Relaxed structures from a DFT study of Mg on In's site at the In core of the 90° Shockley partial in InP (F-43m)

They can include metastable forms and reference structures, such as a clean host or a free molecule. Learned potentials proposed many of the starting structures, and made any amorphous part.

The defect in the dipole's cell (In287MgP288, charge +2, net moment 1 μB), relaxed in r2SCAN:
576
Lattice="20.4103 -20.5032 0.021 22.9027 20.5032 -0.0398 0 0 16.707" pbc="T T T"
P 11.418 -10.678 0.015
P 21.136 -7.263 0.007
P 28.302 -7.256 0.007
In 8.951 -6.4 0.005
In 23.544 -6.397 0.005
In 30.702 -6.42 0.028
P 30.781 -3.856 0.012
P 37.698 -3.921 -0.002
P 23.688 -3.836 0.003
In 18.922 -2.986 0.005
In 26.095 -2.957 -0.005
P 19.308 -0.445 0.003
In 8.172 0.479 -0.002
P 36.886 2.936 -0.013
P 22.058 2.987 -0.003
P 15.015 3.117 0.007
In 17.396 3.916 0.012
In 24.481 3.863 -0.009
In 10.286 3.969 -0.011
P 24.594 6.418 -0.004
P 31.883 6.353 0.035
P 17.446 6.455 0.015
In 34.308 7.24 -0.013
In 12.667 7.289 -0.007
In 19.841 7.291 0.002
In 27.017 7.26 -0.001
P 12.653 9.82 -0.005
P 19.845 9.84 0.007
P 27.051 9.822 -0.009
In 15.051 10.648 0.04
In 22.242 10.698 -0.009
In 29.471 10.67 0.001
P 29.44 13.236 -0.025
P 22.189 13.255 -0.018
In 17.397 14.036 -0.003
In 24.593 14.104 -0.029
In 31.867 3.775 0.11
P 15.009 13.191 0.093
In 14.548 0.612 0.226
In 33.185 -3.08 0.289
P 33.935 -0.61 0.899
In 12.06 0.641 1.519
P 36.01 -0.624 1.735
In 12.673 -6.323 2.042
P 12.755 -3.731 1.962
P 30.042 -0.494 2.008
In 25.369 0.446 1.995
In 40.872 0.45 2.016
P 11.448 3.076 2.037
In 6.753 3.914 2.026
In 9.061 7.317 2.047
In 23.234 17.514 2.036
P 22.879 20.064 2.003
P 17.64 -17.506 2.077
In 20.049 -16.648 2.075
P 19.919 -14.095 2.084
P 27.089 -14.05 2.073
In 15.032 -13.27 2.091
In 22.322 -13.24 2.08
P 15.037 -10.688 2.09
P 22.288 -10.684 2.087
P 29.449 -10.654 2.088
In 31.861 -9.877 2.098
In 10.215 -9.787 2.108
In 17.464 -9.827 2.093
In 24.684 -9.816 2.089
P 17.514 -7.257 2.101
P 24.719 -7.262 2.091
P 31.845 -7.344 2.099
P 10.234 -7.197 2.092
In 19.942 -6.406 2.096
In 27.117 -6.414 2.09
P 27.222 -3.857 2.081
P 5.226 -3.828 2.088
P 20.09 -3.843 2.103
In 36.516 -3.136 2.1
In 7.648 -2.957 2.112
In 22.517 -2.968 2.087
In 29.619 -3.034 2.096
In 15.282 -2.945 2.074
P 22.92 -0.426 2.063
In 4.768 0.434 2.084
In 18.246 0.433 2.133
P 4.404 2.978 2.059
P 18.502 2.984 2.101
P 25.7 2.991 2.066
In 35.548 3.715 2.074
In 28.159 3.82 2.073
In 20.901 3.858 2.094
In 13.812 3.984 2.062
P 35.511 6.312 2.062
P 21.003 6.413 2.093
P 28.24 6.387 2.08
P 13.851 6.506 2.096
In 30.675 7.228 2.128
In 16.261 7.286 2.104
In 23.406 7.28 2.087
P 16.252 9.826 2.122
P 23.436 9.839 2.082
P 30.704 9.811 2.09
In 18.645 10.674 2.097
In 25.847 10.692 2.078
P 18.591 13.225 2.095
P 25.812 13.255 2.065
In 20.978 14.092 2.073
In 28.227 14.11 2.066
P 20.847 16.648 2.051
In 34.227 -6.526 2.227
P 7.238 -0.403 2.176
P 15.854 -0.442 2.158
P 33.035 2.882 2.248
P 34.166 -3.99 2.412
In 32.348 0.416 2.648
P 12.212 -0.415 3.897
P 39.578 -0.434 4.032
In 28.818 0.428 4.041
In 37.093 0.429 3.981
In 11.601 -2.921 4.103
P 3.551 -0.457 4.13
P 26.427 -0.436 4.136
In 1.139 0.436 4.126
P 14.916 2.988 4.137
P 36.859 2.971 4.142
P 7.919 3.138 4.141
In 39.299 3.84 4.119
In 10.302 3.991 4.118
P 10.264 6.516 4.133
P 29.503 13.297 4.149
P 24.443 16.646 4.13
In 19.643 17.53 4.125
P 21.237 -17.518 4.168
In 23.628 -16.65 4.167
P 16.281 -14.103 4.174
P 23.509 -14.101 4.173
In 18.701 -13.247 4.171
In 25.895 -13.234 4.173
P 11.423 -10.693 4.188
P 18.678 -10.686 4.176
P 25.854 -10.688 4.178
In 28.246 -9.85 4.178
In 13.835 -9.782 4.172
In 21.091 -9.831 4.176
P 21.137 -7.271 4.18
P 28.246 -7.315 4.181
P 13.863 -7.194 4.159
In 30.659 -6.58 4.193
In 16.313 -6.375 4.188
In 23.542 -6.401 4.178
In 9.025 -6.284 4.181
P 30.638 -4.06 4.169
P 37.708 -3.896 4.201
P 16.429 -3.807 4.203
P 23.679 -3.845 4.175
P 9.053 -3.67 4.172
In 3.942 -3.003 4.167
In 18.899 -2.971 4.19
In 26.085 -2.983 4.168
In 14.662 0.429 4.228
In 21.773 0.438 4.186
P 29.352 2.945 4.184
P 22.081 2.987 4.175
In 17.319 3.843 4.179
In 24.501 3.856 4.16
P 31.879 6.345 4.239
P 17.408 6.398 4.191
P 24.612 6.417 4.168
In 34.311 7.223 4.158
In 12.665 7.319 4.182
In 19.808 7.256 4.18
In 27.033 7.273 4.166
P 19.829 9.81 4.181
P 27.076 9.843 4.161
P 12.646 9.85 4.183
In 15.058 10.632 4.218
In 22.226 10.678 4.171
In 29.499 10.713 4.169
P 22.177 13.236 4.161
In 17.399 14.053 4.188
In 24.578 14.089 4.15
P 19.335 -0.435 4.251
In 8.265 0.632 4.272
In 31.849 3.766 4.331
P 15.029 13.167 4.268
In 32.924 -3.116 4.491
P 32.247 -0.629 5.129
In 10.959 0.641 5.809
P 30.167 -0.627 5.951
P 36.13 -0.497 6.128
In 40.816 0.436 6.128
P 5.207 -3.853 6.247
In 29.58 -3.121 6.243
In 7.625 -2.974 6.236
P 7.059 -0.455 6.223
In 4.655 0.438 6.226
P 4.397 2.987 6.235
P 11.431 3.096 6.202
In 28.124 3.85 6.246
In 13.85 3.889 6.245
P 35.561 6.4 6.249
In 9.062 7.31 6.231
In 25.845 10.677 6.249
P 25.804 13.239 6.237
In 20.973 14.094 6.245
In 28.218 14.09 6.232
P 20.835 16.653 6.218
In 23.221 17.518 6.213
P 22.847 20.068 6.158
P 17.609 -17.515 6.252
In 20.026 -16.657 6.256
P 19.906 -14.102 6.264
P 27.089 -14.054 6.269
In 15.075 -13.225 6.265
In 22.312 -13.247 6.265
P 15.053 -10.655 6.26
P 22.278 -10.69 6.269
P 29.45 -10.656 6.267
In 31.856 -9.856 6.296
In 10.217 -9.792 6.274
In 17.48 -9.818 6.265
In 24.675 -9.825 6.267
P 17.527 -7.255 6.265
P 24.705 -7.273 6.27
P 31.845 -7.321 6.304
P 10.231 -7.203 6.267
In 19.952 -6.406 6.269
In 27.106 -6.443 6.274
In 12.666 -6.32 6.265
P 27.186 -3.891 6.268
P 20.097 -3.848 6.27
P 12.733 -3.725 6.271
In 22.522 -2.976 6.267
In 36.51 -3.044 6.273
In 15.24 -2.924 6.309
P 22.923 -0.435 6.279
In 18.096 0.436 6.322
In 25.338 0.46 6.255
P 18.479 2.977 6.268
P 25.681 3.002 6.26
In 20.89 3.844 6.258
In 35.644 3.84 6.273
In 6.756 3.909 6.263
P 13.837 6.434 6.253
P 20.998 6.402 6.265
P 28.229 6.409 6.262
In 16.239 7.262 6.281
In 23.404 7.267 6.254
In 30.662 7.253 6.304
P 16.243 9.806 6.304
P 23.433 9.826 6.256
P 30.7 9.827 6.264
In 18.639 10.655 6.269
P 18.594 13.204 6.266
In 34.239 -6.517 6.371
P 15.619 -0.379 6.433
P 33.223 2.94 6.429
P 34.192 -3.975 6.486
In 33.848 0.465 6.818
P 10.518 -0.465 8.068
In 29.118 0.436 8.194
In 37.368 0.404 8.164
P 21.235 -17.521 8.341
P 13.885 -7.222 8.34
P 8.858 -3.845 8.34
In 3.958 -3 8.34
In 26.096 -2.957 8.35
In 11.272 -2.945 8.265
P 3.535 -0.456 8.325
P 39.758 -0.451 8.269
P 26.627 -0.429 8.267
In 1.107 0.428 8.308
In 8.141 0.437 8.328
In 21.729 0.44 8.348
P 36.885 2.935 8.341
P 7.934 2.999 8.32
P 29.388 2.976 8.312
In 24.48 3.862 8.346
In 39.299 3.852 8.317
In 10.269 3.956 8.291
P 10.254 6.484 8.313
In 34.309 7.24 8.341
In 12.661 7.28 8.337
P 12.651 9.813 8.346
P 27.05 9.818 8.344
In 22.237 10.692 8.344
P 22.181 13.249 8.334
P 29.437 13.23 8.329
In 24.584 14.096 8.325
P 24.451 16.654 8.301
In 19.643 17.496 8.315
In 23.63 -16.656 8.354
P 16.284 -14.092 8.357
P 23.519 -14.1 8.35
In 18.704 -13.239 8.357
In 25.898 -13.2 8.351
P 11.419 -10.678 8.37
P 18.676 -10.678 8.358
P 25.877 -10.653 8.354
In 13.839 -9.8 8.355
In 21.09 -9.824 8.358
In 28.277 -9.811 8.359
P 21.136 -7.264 8.362
P 28.303 -7.259 8.363
In 8.95 -6.405 8.355
In 16.329 -6.4 8.357
In 23.544 -6.397 8.36
In 30.701 -6.421 8.382
P 30.781 -3.857 8.366
P 37.696 -3.923 8.351
P 16.468 -3.841 8.36
P 23.688 -3.836 8.358
In 18.919 -2.988 8.364
P 19.308 -0.447 8.377
P 22.058 2.986 8.354
P 15.005 3.105 8.354
In 17.386 3.909 8.361
P 17.44 6.448 8.367
P 24.593 6.416 8.35
P 31.884 6.354 8.389
In 19.835 7.286 8.354
In 27.016 7.257 8.352
P 19.841 9.835 8.36
In 15.047 10.644 8.391
In 29.47 10.665 8.354
P 15.008 13.188 8.445
In 17.396 14.034 8.35
In 31.867 3.775 8.464
In 33.185 -3.08 8.643
In 14.548 0.597 8.577
P 33.937 -0.61 9.253
In 12.023 0.673 9.776
P 36.011 -0.625 10.09
P 12.726 -3.693 10.318
P 17.638 -17.508 10.433
In 20.048 -16.65 10.436
P 19.92 -14.097 10.44
P 27.09 -14.063 10.426
In 15.032 -13.27 10.446
In 22.324 -13.243 10.441
P 15.037 -10.688 10.444
P 22.288 -10.686 10.442
P 29.452 -10.672 10.444
In 31.859 -9.882 10.449
In 17.464 -9.828 10.448
In 24.684 -9.817 10.444
P 24.719 -7.264 10.445
P 10.23 -7.194 10.445
In 27.117 -6.415 10.445
In 12.66 -6.294 10.397
P 5.198 -3.856 10.44
P 27.223 -3.859 10.435
In 7.612 -2.974 10.439
In 22.517 -2.969 10.442
In 15.263 -2.95 10.43
P 7.155 -0.459 10.436
P 30.043 -0.495 10.361
P 22.922 -0.427 10.422
In 4.733 0.407 10.401
In 25.37 0.446 10.351
In 40.87 0.448 10.379
P 4.415 2.965 10.409
P 25.7 2.991 10.421
P 11.445 3.096 10.352
In 35.548 3.715 10.428
In 28.159 3.82 10.427
In 6.775 3.897 10.409
In 20.892 3.853 10.448
In 13.809 3.991 10.404
P 35.511 6.312 10.417
P 20.997 6.407 10.446
P 28.239 6.387 10.434
P 13.85 6.51 10.443
In 9.065 7.295 10.408
In 23.4 7.274 10.441
P 23.429 9.832 10.435
P 30.704 9.81 10.443
In 25.84 10.681 10.431
P 18.589 13.223 10.448
P 25.799 13.241 10.417
In 20.976 14.09 10.427
In 28.213 14.09 10.419
P 20.844 16.646 10.405
In 23.231 17.512 10.392
P 22.876 20.062 10.376
In 10.215 -9.783 10.462
P 17.514 -7.258 10.457
P 31.845 -7.349 10.451
In 19.942 -6.408 10.451
P 20.09 -3.846 10.46
In 36.516 -3.137 10.454
In 29.619 -3.035 10.45
P 15.823 -0.446 10.531
In 18.222 0.43 10.499
P 18.49 2.981 10.453
In 30.675 7.228 10.481
In 16.26 7.287 10.455
P 16.251 9.826 10.475
In 18.643 10.673 10.45
In 34.226 -6.528 10.58
P 33.035 2.882 10.602
P 34.166 -3.992 10.766
In 32.349 0.416 11.002
P 12.028 -0.347 12.27
In 37.095 0.428 12.338
P 39.581 -0.434 12.395
In 28.819 0.428 12.394
In 10.294 3.943 12.447
P 21.245 -17.522 12.522
In 23.643 -16.668 12.521
P 16.281 -14.105 12.527
P 23.515 -14.114 12.527
In 18.702 -13.249 12.526
In 25.899 -13.238 12.523
P 11.421 -10.69 12.542
P 18.679 -10.688 12.53
P 25.855 -10.692 12.531
In 28.248 -9.857 12.53
In 13.832 -9.777 12.523
In 21.092 -9.833 12.53
P 21.138 -7.273 12.533
P 28.247 -7.32 12.534
P 13.859 -7.186 12.505
In 30.66 -6.583 12.545
In 16.311 -6.375 12.542
In 23.543 -6.403 12.531
In 9.016 -6.281 12.531
P 30.639 -4.062 12.523
P 23.68 -3.847 12.528
P 9.023 -3.674 12.516
In 3.941 -3.001 12.521
In 18.894 -2.973 12.543
In 26.086 -2.983 12.521
In 11.557 -2.895 12.465
P 3.576 -0.453 12.503
P 26.43 -0.437 12.49
In 1.162 0.432 12.493
In 21.767 0.437 12.54
Mg 7.966 0.624 12.474
P 29.352 2.946 12.538
P 14.894 2.991 12.489
P 22.076 2.985 12.528
P 36.859 2.971 12.496
P 7.944 3.077 12.495
In 17.307 3.838 12.531
In 39.299 3.838 12.475
In 24.498 3.854 12.513
P 17.403 6.395 12.543
P 24.61 6.415 12.521
P 10.273 6.479 12.493
In 34.31 7.225 12.512
In 12.661 7.316 12.53
In 19.804 7.253 12.533
In 27.031 7.271 12.519
P 12.644 9.847 12.535
P 19.828 9.808 12.534
P 27.074 9.839 12.515
In 22.224 10.676 12.525
In 29.496 10.71 12.523
P 22.175 13.234 12.514
P 29.498 13.291 12.502
In 17.398 14.052 12.542
In 24.577 14.087 12.504
P 24.443 16.644 12.484
In 19.644 17.529 12.481
P 37.709 -3.897 12.555
P 16.423 -3.807 12.556
P 19.326 -0.437 12.607
In 14.574 0.434 12.558
P 31.879 6.345 12.593
In 15.056 10.63 12.57
P 15.029 13.166 12.622
In 31.849 3.767 12.685
In 32.925 -3.118 12.845
P 32.247 -0.63 13.482
P 30.168 -0.628 14.304
P 36.127 -0.498 14.482
In 40.83 0.436 14.487
In 11.363 0.66 14.464
P 22.865 20.07 14.524
P 17.615 -17.515 14.606
In 20.033 -16.66 14.608
P 19.909 -14.104 14.617
P 27.093 -14.053 14.622
In 22.316 -13.251 14.614
In 15.074 -13.225 14.616
P 15.053 -10.656 14.607
P 22.28 -10.694 14.621
P 29.454 -10.664 14.619
In 31.857 -9.857 14.649
In 10.215 -9.788 14.628
In 17.48 -9.818 14.617
In 24.676 -9.826 14.617
P 17.528 -7.257 14.616
P 24.706 -7.274 14.623
P 10.227 -7.198 14.619
In 19.953 -6.407 14.621
In 27.106 -6.443 14.625
In 12.662 -6.32 14.613
P 20.098 -3.85 14.62
P 27.186 -3.891 14.621
P 5.215 -3.847 14.6
P 12.726 -3.721 14.611
In 29.58 -3.121 14.596
In 7.626 -2.95 14.598
In 22.523 -2.977 14.619
In 36.51 -3.044 14.627
P 7.198 -0.424 14.574
P 22.926 -0.437 14.628
In 4.765 0.414 14.583
In 25.339 0.46 14.607
P 4.425 2.97 14.586
P 18.471 2.978 14.62
P 25.68 3.002 14.612
P 11.452 3.149 14.584
In 20.885 3.843 14.61
In 35.644 3.84 14.626
In 6.78 3.91 14.576
In 13.882 3.929 14.608
In 28.123 3.85 14.599
P 20.997 6.402 14.618
P 28.229 6.409 14.616
P 35.56 6.4 14.601
P 13.845 6.463 14.609
In 9.068 7.3 14.579
In 16.25 7.275 14.635
In 23.403 7.267 14.608
P 23.434 9.827 14.609
P 30.699 9.828 14.619
In 18.644 10.66 14.622
In 25.846 10.679 14.603
P 18.597 13.209 14.62
P 25.807 13.242 14.59
In 20.977 14.098 14.599
In 28.221 14.096 14.584
P 20.84 16.656 14.573
In 23.228 17.52 14.569
P 31.846 -7.322 14.658
In 34.239 -6.518 14.725
In 15.234 -2.919 14.659
In 18.07 0.439 14.665
In 30.661 7.254 14.658
P 16.247 9.816 14.658
P 34.192 -3.976 14.84
P 15.577 -0.366 14.762
P 33.222 2.94 14.782
In 33.847 0.465 15.171
P 10.545 -0.498 16.53
In 29.118 0.436 16.547
In 37.367 0.405 16.515
In 11.293 -2.992 16.635
P 39.757 -0.451 16.619
P 26.627 -0.429 16.62
P 21.246 -17.521 16.693
In 23.641 -16.66 16.686
P 16.284 -14.092 16.708
P 23.522 -14.103 16.701
In 18.704 -13.239 16.707
In 25.898 -13.197 16.698
P 18.676 -10.677 16.71
P 25.877 -10.651 16.707
In 13.841 -9.806 16.703
In 21.09 -9.824 16.709
In 28.276 -9.807 16.705
P 13.888 -7.229 16.682
In 16.33 -6.4 16.706
P 8.863 -3.838 16.702
P 16.471 -3.839 16.703
In 3.973 -2.987 16.693
P 3.604 -0.437 16.687
In 1.155 0.43 16.662
In 21.73 0.442 16.692
P 7.945 3.027 16.67
P 29.387 2.975 16.666
In 39.3 3.852 16.668
P 10.26 6.494 16.672
P 24.466 16.663 16.656
In 19.645 17.497 16.669
